Simulation summary

crystal; symmetry; functional; result
Ge1 Pd8(100); I4/mmm, #139; r2SCAN; surface energy σ 1.59 J m⁻²
Al1 Cd1 Ce3 S7(10-10); P63, #173; RPBE; DFT (RPBE) adsorption energy for C* 3.96 eV